Computed values

Within PET-OMat-S+D3(BJ) (machine-learned potential), AlGaSSe$_2$ [R3m, No. 160] (remark: without LO-TO splitting) is found to have an ω$_{max}$(Γ) of 405 cm⁻¹.
Zr$_3$Pt$_2$RuZn$_3$ [P-62m, No. 189] was studied in PET-OMAD-S (machine-learned potential), where its ΔE$_f$ equals -0.69 eV/atom.
Within r2SCAN, Au3TaSe2Te2 [Cmm2] (remark: without LO-TO splitting) is found to have an ω$_{max}$(Γ) of 246 cm⁻¹.
Within MS1, TaZnSi$_2$ [P4/mmm, No. 123] is found to have a ΔE$_f$ of 0.22 eV/atom.